Simulation summary

crystal	space group	system	theory	remark	result
Nb2BaO4	Pbcm, #57	p-type transport	r2SCAN + spin-orbit coupling	The undoped crystal's own electrons and holes change the coefficient by 10 μV/K or more up to 10¹⁸ per cm³ at 900 K, and the second set's often at heavier doping and lower temperature too. Those values hang on the gap, and on giving electrons and holes the same relaxation time. r2SCAN usually makes a gap too narrow. HSE06 gives these bands a gap of 1.46 eV	absolute Seebeck coefficient S(T = 600 K) at doping level N = 1e+18 cm⁻³ 517 uV/K; absolute Seebeck coefficient S(T = 600 K) at doping level N = 1e+19 cm⁻³ 322 uV/K; absolute Seebeck coefficient S(T = 600 K) at doping level N = 1e+20 cm⁻³ 145 uV/K; absolute Seebeck coefficient S(T = 600 K) at doping level N = 1e+21 cm⁻³ 52 uV/K
CaAl4O7	C2/c	holes	r2SCAN + spin-orbit coupling	The holes are so heavy that they may hop rather than move in bands, which the calculation assumes	absolute Seebeck coefficient S(T = 600 K) at doping level N = 1e+18 cm⁻³ 811 uV/K; absolute Seebeck coefficient S(T = 600 K) at doping level N = 1e+19 cm⁻³ 613 uV/K; absolute Seebeck coefficient S(T = 600 K) at doping level N = 1e+20 cm⁻³ 414 uV/K; absolute Seebeck coefficient S(T = 600 K) at doping level N = 1e+21 cm⁻³ 215 uV/K
Na2ZrSe3	C2/m	electrons	HSE06 + spin-orbit coupling	-	absolute Seebeck coefficient S(T = 600 K) at doping level N = 1e+18 cm⁻³ -657 uV/K; absolute Seebeck coefficient S(T = 600 K) at doping level N = 1e+19 cm⁻³ -461 uV/K; absolute Seebeck coefficient S(T = 600 K) at doping level N = 1e+20 cm⁻³ -276 uV/K; absolute Seebeck coefficient S(T = 600 K) at doping level N = 1e+21 cm⁻³ -123 uV/K
Ba2CaWO6	I4/m	electrons	r2SCAN + spin-orbit coupling	-	absolute Seebeck coefficient S(T = 600 K) at doping level N = 1e+18 cm⁻³ -692 uV/K; absolute Seebeck coefficient S(T = 600 K) at doping level N = 1e+19 cm⁻³ -494 uV/K; absolute Seebeck coefficient S(T = 600 K) at doping level N = 1e+20 cm⁻³ -300 uV/K; absolute Seebeck coefficient S(T = 600 K) at doping level N = 1e+21 cm⁻³ -129 uV/K
Ca2In2O5	Ima2	holes	r2SCAN + spin-orbit coupling	-	absolute Seebeck coefficient S(T = 600 K) at doping level N = 1e+18 cm⁻³ 619 uV/K; absolute Seebeck coefficient S(T = 600 K) at doping level N = 1e+19 cm⁻³ 421 uV/K; absolute Seebeck coefficient S(T = 600 K) at doping level N = 1e+20 cm⁻³ 223 uV/K; absolute Seebeck coefficient S(T = 600 K) at doping level N = 1e+21 cm⁻³ 48 uV/K
chalcopyrite AlInAs2	-	conduction electrons	HSE06 + spin-orbit coupling	-	absolute Seebeck coefficient S(T = 600 K) at doping level N = 1e+18 cm⁻³ -285 uV/K; absolute Seebeck coefficient S(T = 600 K) at doping level N = 1e+19 cm⁻³ -120 uV/K; absolute Seebeck coefficient S(T = 600 K) at doping level N = 1e+20 cm⁻³ -105 uV/K
PdCdF6	R-3, #148	p-type transport	HSE06 + spin-orbit coupling	-	absolute Seebeck coefficient S(T = 600 K) at doping level N = 1e+18 cm⁻³ 833 uV/K; absolute Seebeck coefficient S(T = 600 K) at doping level N = 1e+19 cm⁻³ 635 uV/K; absolute Seebeck coefficient S(T = 600 K) at doping level N = 1e+20 cm⁻³ 436 uV/K; absolute Seebeck coefficient S(T = 600 K) at doping level N = 1e+21 cm⁻³ 237 uV/K
SrCa2P2O8	R-3m, #166	p-type transport	r2SCAN + spin-orbit coupling	-	absolute Seebeck coefficient S(T = 600 K) at doping level N = 1e+18 cm⁻³ 812 uV/K; absolute Seebeck coefficient S(T = 600 K) at doping level N = 1e+19 cm⁻³ 613 uV/K; absolute Seebeck coefficient S(T = 600 K) at doping level N = 1e+20 cm⁻³ 415 uV/K; absolute Seebeck coefficient S(T = 600 K) at doping level N = 1e+21 cm⁻³ 222 uV/K
CdGaSbTe	R3m	electrons	r2SCAN + spin-orbit coupling	The undoped crystal's own electrons and holes change the coefficient by 10 μV/K or more up to 10¹⁸ per cm³ at 600 K and up to 10¹⁸ at 900 K, and the second set's often at heavier doping and lower temperature too. Those values hang on the gap, and on giving electrons and holes the same relaxation time. r2SCAN usually makes a gap too narrow. HSE06 gives these bands a gap of 0.41 eV	absolute Seebeck coefficient S(T = 600 K) at doping level N = 1e+18 cm⁻³ -140 uV/K; absolute Seebeck coefficient S(T = 600 K) at doping level N = 1e+19 cm⁻³ -96 uV/K
GaScO3	C2/c, #15	conduction electrons	HSE06 + spin-orbit coupling	-	absolute Seebeck coefficient S(T = 600 K) at doping level N = 1e+18 cm⁻³ -493 uV/K; absolute Seebeck coefficient S(T = 600 K) at doping level N = 1e+19 cm⁻³ -298 uV/K; absolute Seebeck coefficient S(T = 600 K) at doping level N = 1e+20 cm⁻³ -126 uV/K; absolute Seebeck coefficient S(T = 600 K) at doping level N = 1e+21 cm⁻³ -47 uV/K
monoclinic indium orthovanadate	C2/m, #12	p-type transport	r2SCAN + spin-orbit coupling	-	absolute Seebeck coefficient S(T = 600 K) at doping level N = 1e+18 cm⁻³ 760 uV/K; absolute Seebeck coefficient S(T = 600 K) at doping level N = 1e+19 cm⁻³ 561 uV/K; absolute Seebeck coefficient S(T = 600 K) at doping level N = 1e+20 cm⁻³ 364 uV/K; absolute Seebeck coefficient S(T = 600 K) at doping level N = 1e+21 cm⁻³ 178 uV/K
ZrAg2BaS4	I222, #23	p-type transport	r2SCAN + spin-orbit coupling	-	absolute Seebeck coefficient S(T = 600 K) at doping level N = 1e+18 cm⁻³ 478 uV/K; absolute Seebeck coefficient S(T = 600 K) at doping level N = 1e+19 cm⁻³ 283 uV/K; absolute Seebeck coefficient S(T = 600 K) at doping level N = 1e+20 cm⁻³ 115 uV/K